Computed values

formula & system & functional & remark & result \\
\hline
interstitial O in amorphous In-Ga-Zn oxide (In:Ga:Zn = 4:1:1) & at a site where it rests at charge 0 as a peroxide ion, with O bonded to In at 2.12 Å, Ga at 2.18 Å, and O bonded to Zn at 1.97 Å, In at 2.12 Å & HSE06 hybrid DFT & a learned potential made the glass; not checked against measurements, and a related check on crystals missed; one site in one model; includes a lasting rearrangement of the glass & (0/2−) thermodynamic transition level above the valence band edge 1.12 eV \\
monoclinic hafnium oxide & native oxygen interstitial (O_i), most stable geometry for each charge state & r2SCAN meta-GGA & not checked against measurements & (0/2−) thermodynamic transition level above the valence band edge 1.66 eV; pressure coefficient of ε(0/-2) − E_V 3 meV/GPa; d(E_C − E_T)/dp, 0/-2 level 2 meV/GPa \\